Calculated properties

A Ga atom (bonded to 4 O; 3.77 Å from the defect) at an O vacancy (charge 0; the missing O was bonded to 1 In, 2 Ga and 1 Zn; nearest metals Ga at 1.5 Å, Zn at 1.7 Å, Ga at 2.3 Å, In at 2.3 Å and Ga at 3.5 Å) in amorphous In-Ga-Zn oxide (In:Ga:Zn = 1:4:1) was studied in HSE06 on r2SCAN geometries (remark: such values missed their lab check; a learned potential made the glass), where its quadrupole coupling C_Q of ⁷¹Ga equals -16.2 MHz.
Within rev-vdW-DF2, Zr(CH3)Cp2Cl adsorbed on Al-terminated D023-ZrAl3(110) is found to have a net Bader charge on the adsorbate of -0.16 e, a work function change on adsorption (one adsorbate per 2.45 nm²) of -0.52 eV and a highest harmonic wavenumber of the adsorbate of 3161 cm-1.
Within PBEsol on HSE06 geometries, the (Hf(Si) + Cu(i)) complex in alpha-quartz SiO2 [P3221] (charge 0, spin 1/2, about C1 symmetry, nucleus: Cu with 2 O at 2.14 to 2.17 Å and 1 Hf at 2.61 Å, part of the defect and with the most spin) (remark: not checked against measurements; this charge is never the stable one) is found to have a quadrupole coupling eQVzz/h of ⁶³Cu of 9.66 MHz.
Al(CH2CHCH2)(CH3)2* → Al(CH2CHCH2)(CH3)* + CH3* on Al-terminated NiAl(100) was studied in rev-vdW-DF2, where its Al-C distance in the transition state (breaking bond) equals 2.69 Å, its magnitude of the transition state's imaginary frequency (rigid slab) equals 73 cm-1, its net Bader charge on the adsorbate in the transition state equals -1.91 e and its zero-point correction to the forward barrier equals -0.01 eV.
Within optB88-vdW//rev-vdW-DF2, the surface reaction CH3CH2OH_ads → CH3CH2O_ads + H_ads on Ru(0001) with 2.9 × 10¹⁴ cm⁻² of preadsorbed CH2CHCH2 (in-plane cell area 1.02 nm²) (remark: the same calculation in rev-vdW-DF2 missed its lab check on clean surfaces' barriers; any barrier to entering the layer is left out) is found to have an energy of the transition state relative to the gas-phase reactant of -0.26 eV.
the gas-phase reaction MoH2Cp2 + cyclo[NHSiH2NHSiH2] → MoH(cyclo[NSiH2NHSiH2])Cp2 + H2 (second reactant: a molecular model of a silazane ring of two Si; surface modeled: silicon nitride) was studied in ωB97X-D3(BJ), where its Mo-H distance (reacting bond in the first reactant) equals 1.67 Å, its Mo-H Mayer bond order (reacting bond in the first reactant) equals 0.84 and its Hirshfeld charge on the Mo in the first reactant equals 0.35 e.
a free-standing (001) slab of polar orthorhombic (Pca21) ZrO2 with 6 cation layers (polar c axis, 1×2 cell, 2 OH⁻ on the P+ face and 2 H⁺ on the P− face, 2 Sm_Zr + 1 V_O per 53 Å² cell, Sm in the outermost cation layer of the P+ face) was studied in PBEsol on r2SCAN+rVV10 geometries (remark: not checked against measurements; includes a lasting rearrangement of the host), where its solution energy (taking up bixbyite Sm2O3 and giving off monoclinic ZrO2) equals -0.410 eV per Sm.
Within RPBE on r2SCAN geometries, a Sb(Al) center in NbAl3 [I4/mmm] (most stable of the symmetry-inequivalent sites, chemical-potential limits from the pure elements or the onset of spontaneous vacancies, other compounds neglected) (remark: not checked against measurements) is found to have a solution energy (Nb-rich, Sb from bulk Sb) of 0.72 eV and a solution energy (Al-rich, Sb from bulk Sb) of 1.27 eV.
Within DFT-r2SCAN, the Pt3Ti (111) surface [Pm-3m] (L1₂ structure, 15.8-Å-thick slab relaxed in the 1×1 cell, cleavage between layers separated by 2.26 Å, mixed Pt/Ti outer layers on both sides, the Ti atom lying 0.15 Å below the outermost atom) is found to have an outward displacement from the bulk site of -0.13 Å, a lateral displacement from the bulk site of 0.00 Å, a Bader charge of 1.62 e and a shortest Ti-Pt distance of 2.689 Å.
Within ωB97X-D3(BJ), the activated complex in the gas-phase protolytic reaction between TiF4 and HBr that yields TiBrF3 and HF (along the singlet reaction coordinate) is found to have a Ti-F distance (breaking bond) of 1.96 Å, a Ti-F Mayer bond order (breaking bond) of 0.52, a H-Br distance (breaking bond) of 1.64 Å, a H-Br Mayer bond order (breaking bond) of 0.54, a Ti-Br distance (forming bond) of 2.69 Å and a Ti-Br Mayer bond order (forming bond) of 0.56.
Al on Y's site next to interstitial O in cubic Y2O3 [Ia-3] (charge +2, C1 symmetry, local vibrational mode: the highest of 3) was studied in HSE06 at r2SCAN's lattice (remark: its lab check passed, but had no case like this), where its harmonic wavenumber equals 1001 cm-1.
Within HSE06 on r2SCAN geometries, an In atom (neighbours O at 2.11, 2.12, 2.13, 2.14 and 2.21 Å; nearest metal In at 3.09 Å; 5.58 Å from the defect) at an O vacancy holding one H (charge 0; as H on metal; the missing O was bonded to 1 Ga and 2 Zn; nearest metals Zn at 1.6 Å, Zn at 2.0 Å, Ga at 2.3 Å, In at 3.1 Å and Ga at 3.4 Å) in amorphous mixed oxide of indium, gallium and zinc in the atomic proportions 5:1:3 (remark: not checked against measurements; a learned potential made the glass; it may ionize in a larger cell; this method's Ga and In couplings were 30 to 70% too small in two measured radicals; the isotropic part lacks core polarization; this form is never the stable one in HSE06) is found to have an isotropic ¹¹⁵In hyperfine coupling of 387 MHz, a principal ¹¹⁵In hyperfine value (smallest in size) of 360 MHz, a principal ¹¹⁵In hyperfine value (middle in size) of 362 MHz and a principal ¹¹⁵In hyperfine value (largest in size) of 438 MHz.
Within CCSD(T)//ωB97X-D3(BJ), e + Si(NCO)4 → NCO + Si(NCO)3+ + 2e (dissociative ionization, gas phase) (remark: not checked against measurements) is found to have a thermochemical threshold energy at 0 K of 12.62 eV.
Within optB88-vdW//rev-vdW-DF2, the reaction CH3CH(CH3)NCCH3* → CH3CH(CH3)NCCH2* + H* on Al/Cu-terminated η2-CuAl(001) (axes b < c < a) (remark: not checked against measurements) is found to have a reaction energy (each species adsorbed separately) of 0.08 eV.
the reaction SiH3Cl* → SiH2Cl* + H* on Co/Si-terminated CoSi(100) precovered with 3.4 CO per nm² (1.17 nm² cell) was studied in rev-vdW-DF2, where its Si-H distance in the transition state (breaking bond) equals 2.67 Å, its magnitude of the transition state's imaginary frequency (rigid slab) equals 398 cm-1, its net Bader charge on the adsorbate in the transition state equals -0.26 e and its zero-point correction to the forward barrier equals -0.08 eV.
Within PBEsol on HSE06 geometries, a W(Hf) center in ferroelectric orthorhombic HfO2 (charge +1, spin 1/2, about C1 symmetry, nucleus: Hf with 7 O at 2.02 to 2.24 Å, 3.39 Å from the atom with the most spin) (remark: hardly checked against measurements for such a metal; the electron may be partly the host's own; the isotropic part lacks core polarization) is found to have an isotropic ¹⁷⁷Hf hyperfine coupling a of 16.0 MHz and an axial ¹⁷⁷Hf hyperfine coupling b (A∥ = a + 2b) of 0.69 MHz.